- KLiLu2O4 in R3m, compare: mixture: PBEsol against the same mixture relaxed again E(compound) − E(competing-phase mixture) in PBEsol 37 meV per atom
- NiGeO3 in P2_1/c, monoclinic, compare: mixture: PBEsol against the same mixture relaxed again E(compound) − E(competing-phase mixture) in PBEsol 64 meV per atom